According to DFT (PBEsol), a Ta atom occupying a Ca lattice site (Ta_{Ca}) (next to 12 Al, 3 Ca and 1 La) in Al8LaCa3 (R3m, no. 160) (with 16.7% tantalum) has a D(E) averaged from about 0.4 eV below to about 0.4 eV above E_F of 0.514 states/eV per atom. At the DFT (PBEsol) level, a neutral P-on-Se antisite defect (P_{Se}) (site 3 of 3) in La8P3Se5 (R-3m, no. 166) (32-atom simulation cell) shows a D(E) averaged from about 0.4 eV below to about 0.4 eV above E_F of 0.413 states/eV per atom. At the MGGAC level, Ba4Au5Ge3 (Cm) shows a D(E) averaged from about 0.4 eV below to about 0.4 eV above E_F of 0.335 states/eV per atom. According to HISS, Ga2Zn6Y (P4/mmm, no. 123) has a D(E) averaged from about 0.4 eV below to about 0.4 eV above E_F of 0.183 states/eV per atom. According to BLYP, SnAlSc6 (P4/mmm, no. 123) has a D(E) averaged from about 0.4 eV below to about 0.4 eV above E_F of 1.464 states/eV per atom. At the r2SCAN meta-GGA level, a Cu atom occupying a Ni lattice site (Cu_{Ni}) in Ni4Mg3P4 (C2/m, no. 12) (1 out of 12) shows a D(E) averaged from about 0.4 eV below to about 0.4 eV above E_F of 0.385 states/eV per atom. At the HSE06 hybrid DFT level, a neutral vacant Sc site (Va_{Sc}) (next to 1 B and 5 Cl) in Sc4BBrCl4 (C2/m, no. 12) (30-atom simulation cell) shows a D(E) averaged from about 0.4 eV below to about 0.4 eV above E_F of 0.208 states/eV per atom. According to HSE12s, Nb12Pd3In (Pmmm) has a D(E) averaged from about 0.4 eV below to about 0.4 eV above E_F of 0.886 states/eV per atom. According to rev-vdW-DF2, Li substituting for Pt (next to 11 Pt and 1 Ti) in TiPt8 (I4/mmm) (6.25% Li) has a D(E) averaged from about 0.4 eV below to about 0.4 eV above E_F of 0.743 states/eV per atom. According to HSE06 hybrid DFT, a neutral vacant B site (Va_{B}) in Ir6Ti2B (P4/mmm, no. 123) (36-atom simulation cell) has a D(E) averaged from about 0.4 eV below to about 0.4 eV above E_F of 0.257 states/eV per atom. According to r2SCAN meta-GGA, WSi4C5 (P3m1) has a D(E) averaged from about 0.4 eV below to about 0.4 eV above E_F of 0.187 states/eV per atom. At the DFT (PBEsol) level, Nb3Ta3S8 (Pm, no. 6) shows a D(E) averaged from about 0.4 eV below to about 0.4 eV above E_F of 0.385 states/eV per atom and a mixing enthalpy with respect to P63/m Nb3S4 and P63/m Ta3S4 of -4.304 meV/atom. At the DFT-LDA level, rocksalt lutetium monosulfide shows a D(E) averaged from about 0.4 eV below to about 0.4 eV above E_F of 0.395 states/eV per atom. At the r2SCAN meta-GGA level, a neutral Sn vacancy in Ag6SnSb (P4/mmm) (32-atom cell) shows a D(E) averaged from about 0.4 eV below to about 0.4 eV above E_F of 0.285 states/eV per atom. According to N12, Cd3Pd (P63/mmc, no. 194) has a D(E) averaged from about 0.4 eV below to about 0.4 eV above E_F of 0.369 states/eV per atom. According to HSE12s+SOC, a neutral Be-on-W antisite defect (Be_{W}) in C14 WBe2 (P63/mmc, no. 194) (36-atom simulation cell) has a D(E) averaged from about 0.4 eV below to about 0.4 eV above E_F of 0.171 states/eV per atom.